Computed values

* cubic La2Au6In (space group Fm-3m): vdW-DF-cx (remark: doubtful) density of states within about 0.2 eV of the Fermi level 0.550 states/eV per atom
* triclinic ordered Cd0.375Hg0.625O (space group P1): r²SCAN+D3(BJ) (remark: doubtful) hole mass (harmonic mean over directions) 1.466 m_e
* monoclinic ordered InP0.5As0.5 (space group Pm): PBEsol energy of formation -0.19 eV/atom
* tetragonal Cs2AgGeBr5Cl (space group I4mm): PET-OMAD-S (machine-learned potential) volume 30.3 Å³/atom
* trigonal AuAgPd2In2 (space group P3m1): r2SCAN volume 17.5 Å³/atom
* Na2AlH5 (space group P4/mmm), +3.6% biaxial strain in the (110) plane: DD-PBE0 calculated smallest direct gap 4.544 eV, median energy of the optical transitions 9.475 eV
* orthorhombic scandium orthoniobate (ScNbO4) (space group Cmmm), +0.8% uniaxial strain along [100]: r2SCAN volume 12.2 Å³/atom
* tetragonal TiMnPt2 (space group P4/mmm): PBEsol+SOC net moment 0.67 μB/atom
* tetragonal FeAlGe (space group I4mm): HSE06 net moment 0.33 μB/atom
* Hf6VSb2 (space group P-62m): MACE-MPA-0 (machine-learned potential) shear modulus (Hill average) 45.04 GPa, Young's modulus (Hill average) 118.0 GPa, elastic constant C11 153.9 GPa, elastic constant C12 78.85 GPa, elastic constant C13 84.02 GPa, elastic constant C33 129.9 GPa
* tetragonal KLiSn4Cl10 (space group I422): optB88-vdW mean electron mass 0.62 m_e
* FePd5Sb (space group P4/mmm), -1.5% uniaxial strain along [110]: PBEsol+DMFT calculated band gap 0.00 eV
* tetragonal Hf2CrIr2CuGa2 (space group P-4m2): LDA density of states within about 0.2 eV of the Fermi level 0.536 states/eV per atom, spin polarisation near the Fermi level -46.60 %, largest spin moment on one atom 1.409 μB
* ScRu2As2 (space group I4/mmm), on the lattice of ScRu2P2: OFR2 density of states within about 0.2 eV of the Fermi level 0.392 states/eV per atom
* rhombohedral LiGe2 (space group R-3m): PET-OMat-S (machine-learned potential) lowest optical phonon at the zone centre (negative if imaginary) 174.1 cm⁻¹
* R-phase bismuth iron oxide, -1% biaxial strain in the (11-20) plane: PBEsol+DMFT calculated band gap 2.79 eV
* orthorhombic TaVO5 (space group Pmc21): PBEsol lattice constant a 3.395 Å, lattice constant b 11.67 Å, lattice constant c 5.452 Å, density 4.793 g/cm³, mean distance to the nearest neighbour 1.771 Å, shortest distance from Ta to its first shell of neighbours 1.831 Å
* cubic CaFe3O4 (space group Pm-3m), spins parallel: r2SCAN volume 10.7 Å³/atom
* orthorhombic Lu3CP (space group Cmcm): HSE12 volume 19.4 Å³/atom
* tetragonal Pd5Ag2S (space group I4mm): optB86b-vdW energy of formation -0.09 eV/atom
* rhombohedral AsS2 (space group R-3m): HSE06+D3(BJ) calculated band gap 0.00 eV
* triclinic C4H8N3O4As (space group P1), on the lattice of C4H8N3O4P: TASK (remark: doubtful) hole mass (harmonic mean over directions) 5.468 m_e
* monoclinic Sn4HfZr3S12 (space group Pm): B1WC calculated band gap 1.89 eV
* orthorhombic HfTiNi4Si4 (space group Cmmm): r2SCAN energy of formation -0.71 eV/atom